DFT results

Within r²SCAN molecular dynamics, one impact of a neutral 75 eV Ar atom on Cl-terminated Si(100)-(2×1) (one Cl per dimer atom) (0° incidence, targeted 0.1 Å from the highest atom, which is Cl, passing 0.10 Å from Cl 1.9 Å over the top and 0.67 Å from Si level with the top, 0 K slab, z positive into the surface from the host's highest atom) (remark: one trajectory, not a mean) is found to have a distance from the projectile to the nearest atom at 0.7 fs of 3.68 Å, a distance from the projectile to the nearest atom at 4.1 fs of 3.03 Å, a distance from the projectile to the nearest atom at 7.5 fs of 2.38 Å, a distance from the projectile to the nearest atom at 11 fs of 1.75 Å, a distance from the projectile to the nearest atom at 15 fs of 1.25 Å and a distance from the projectile to the nearest atom at 16 fs of 1.22 Å. One impact of a neutral 25 eV Xe atom on monolayer of WSe2 (incident along the normal, on a line that passes 0.51 Å from Se at the top and 1.48 Å from W 1.7 Å below the top, slab at 0 K, depths below the host's highest atom, negative above it) was studied in r²SCAN molecular dynamics (remark: one trajectory, not a mean), where its distance from the projectile to the nearest atom at 75.3 fs equals 2.62 Å, its distance from the projectile to the nearest atom at 119.7 fs equals 2.93 Å, its distance from the projectile to the nearest atom at 161.7 fs equals 3.29 Å, its distance from the projectile to the nearest atom at 203.7 fs equals 3.87 Å and its distance from the projectile to the nearest atom at 239.7 fs equals 4.55 Å. Within r²SCAN molecular dynamics, one impact of a neutral 75 eV Ar atom on fluorinated monoclinic HfO2(-111) surface with 18.3 F atoms per nm² (incident along the surface normal, aim point 0.1 Å from the topmost Hf, trajectory 0.54 Å from F (1.8 Å above the top) and 0.10 Å from a top Hf, T = 0 K, depth measured down from the topmost host atom (negative above)) (remark: one trajectory, not a mean) is found to have a distance from the projectile to the nearest atom at 20.7 fs of 1.86 Å, a distance from the projectile to the nearest atom at 27.9 fs of 1.73 Å, a distance from the projectile to the nearest atom at 50.5 fs of 2.37 Å, a distance from the projectile to the nearest atom at 70.8 fs of 2.90 Å, a distance from the projectile to the nearest atom at 92.3 fs of 2.82 Å and a distance from the projectile to the nearest atom at 113.7 fs of 3.67 Å. One impact of a neutral 25 eV Ne atom on two-dimensional MoS2 monolayer (target at 0 K, bombarded at normal incidence, line of incidence 1.44 and 1.89 Å from two S atoms in the top surface plane, depth zero at the highest host atom, negative on the vacuum side) was studied in r²SCAN molecular dynamics (remark: one trajectory, not a mean), where its distance from the projectile to the nearest atom at 24.5 fs equals 1.89 Å, its distance from the projectile to the nearest atom at 31.2 fs equals 1.92 Å, its distance from the projectile to the nearest atom at 49.7 fs equals 1.97 Å, its distance from the projectile to the nearest atom at 95 fs equals 2.50 Å, its distance from the projectile to the nearest atom at 144.7 fs equals 2.75 Å and its distance from the projectile to the nearest atom at 169.7 fs equals 3.69 Å. Within r²SCAN molecular dynamics, one impact of a neutral 5 eV H atom on rearranged form of amorphous Si3N4 with NH2 and NH (incident along the normal, aimed at a point 0.1 Å from the highest Si atom, on a line that passes 0.60 Å from H 0.7 Å above the top and 0.66 Å from N at the top, slab at 0 K, depths below the host's highest atom, negative above it) (remark: one trajectory, not a mean; a learned potential made the glass) is found to have a distance from the projectile to the nearest atom at 12 fs of 1.14 Å, a distance from the projectile to the nearest atom at 15.6 fs of 1.15 Å, a distance from the projectile to the nearest atom at 67.9 fs of 1.27 Å, a distance from the projectile to the nearest atom at 123.2 fs of 0.98 Å, a distance from the projectile to the nearest atom at 165.7 fs of 1.05 Å and a distance from the projectile to the nearest atom at 230 fs of 1.11 Å. One impact of a neutral 25 eV F atom on clean Cu(111) (target at 0 K, bombarded at normal incidence, line of incidence 0.71 and 1.90 Å from two Cu atoms in the top surface plane, depth zero at the highest host atom, negative on the vacuum side) was studied in r²SCAN molecular dynamics (remark: one trajectory, not a mean), where its distance from the projectile to the nearest atom at 23.3 fs equals 1.42 Å, its distance from the projectile to the nearest atom at 29.8 fs equals 1.62 Å, its distance from the projectile to the nearest atom at 41.6 fs equals 1.84 Å, its distance from the projectile to the nearest atom at 53.7 fs equals 2.36 Å, its distance from the projectile to the nearest atom at 66.5 fs equals 3.19 Å and its distance from the projectile to the nearest atom at 80 fs equals 3.71 Å. One impact of a neutral 15 eV Ar atom on rearranged form of amorphous Al2O3 with F (incident along the normal, on a line that passes 1.32 Å from F 0.7 Å above the top and 1.45 Å from Al 0.5 Å below the top, slab at 0 K, depths below the host's highest atom, negative above it) was studied in r²SCAN molecular dynamics (remark: one trajectory, not a mean; a learned potential made the glass), where its distance from the projectile to the nearest atom at 1.3 fs equals 3.24 Å, its distance from the projectile to the nearest atom at 8.9 fs equals 2.66 Å, its distance from the projectile to the nearest atom at 16.7 fs equals 2.15 Å, its distance from the projectile to the nearest atom at 24.9 fs equals 1.90 Å, its distance from the projectile to the nearest atom at 34.3 fs equals 2.25 Å and its distance from the projectile to the nearest atom at 44.7 fs equals 2.01 Å. Within r²SCAN molecular dynamics, one impact of a neutral 35 eV Ar atom on free monolayer of h-BN (incident along the normal, aimed at a point 0.1 Å from the highest B atom, on a line that passes 0.10 Å from B at the top and 1.38 Å from N at the top, slab at 0 K, depths below the host's highest atom, negative above it) (remark: one trajectory, not a mean) is found to have a distance from the projectile to the nearest atom at 65.9 fs of 2.74 Å, a distance from the projectile to the nearest atom at 107.3 fs of 2.61 Å and a distance from the projectile to the nearest atom at 134.6 fs of 3.38 Å. Within r²SCAN molecular dynamics, one impact of a neutral 25 eV Ar atom on α-cristobalite SiO2(101) surface carrying 4.9 OCH3 per nm² (impinging along the normal, lateral distances 2.00 Å to H raised 1.9 Å above the top and 1.51 Å to H raised 0.6 Å above the top, 0 K slab, depths referenced to the host's top atom (positive below, negative above)) (remark: one trajectory, not a mean) is found to have a distance from the projectile to the nearest atom at 37.5 fs of 2.04 Å, a distance from the projectile to the nearest atom at 44 fs of 2.16 Å, a distance from the projectile to the nearest atom at 66.1 fs of 2.19 Å, a distance from the projectile to the nearest atom at 93 fs of 1.96 Å, a distance from the projectile to the nearest atom at 103.2 fs of 1.94 Å and a distance from the projectile to the nearest atom at 171.6 fs of 2.55 Å. Within r²SCAN molecular dynamics, one impact of a neutral 25 eV Ar atom on initially bare W(110) after adding 14.2 F per nm² (impinging along the normal, lateral distances 1.68 Å to F raised 1.6 Å above the top and 1.37 Å to F raised 1.3 Å above the top, 0 K slab, depths referenced to the host's top atom (positive below, negative above)) (remark: one trajectory, not a mean) is found to have a distance from the projectile to the nearest atom at 44.2 fs of 1.99 Å, a distance from the projectile to the nearest atom at 63.5 fs of 1.98 Å, a distance from the projectile to the nearest atom at 77.5 fs of 2.39 Å, a distance from the projectile to the nearest atom at 90.9 fs of 2.67 Å, a distance from the projectile to the nearest atom at 103.8 fs of 3.07 Å and a distance from the projectile to the nearest atom at 116.7 fs of 3.44 Å. Within r²SCAN molecular dynamics, one impact of a neutral 25 eV Kr atom on Mo(110), with half a layer of O in threefold hollows (2×1) (incident along the normal, aimed at a point 0.1 Å from the highest Mo atom, on a line that passes 1.77 Å from O 1.1 Å above the top and 1.78 Å from O 1.1 Å above the top, slab at 0 K, depths below the host's highest atom, negative above it) (remark: one trajectory, not a mean) is found to have a distance from the projectile to the nearest atom at 63.2 fs of 2.64 Å, a distance from the projectile to the nearest atom at 87.2 fs of 2.65 Å, a distance from the projectile to the nearest atom at 111.2 fs of 2.85 Å, a distance from the projectile to the nearest atom at 135.2 fs of 2.76 Å, a distance from the projectile to the nearest atom at 183.2 fs of 3.21 Å and a distance from the projectile to the nearest atom at 207.2 fs of 3.61 Å.